Calculated properties

CaTi₂SnS₆ in P4/mmm; PBE; formation energy: -1.0 eV/atom
YBi₂ in Cmcm; BLYP; formation energy: -0.4 eV/atom
Sr2PbTiO6 in I4/m; LAK (remark: doubtful: it includes the strain energy of another functional's geometry); formation energy: -2.7 eV/atom
Sr2ScVO6 in P4/mmm; WC (remark: doubtful: it includes the strain energy of another functional's geometry); formation energy: -3.2 eV/atom